First-principles data

Task: estimate the WC result for the (100) tetragonal SrTe2 surface in #140 (13.8-Å-thick slab).
Answer: valence band maximum below the vacuum level 4.60 eV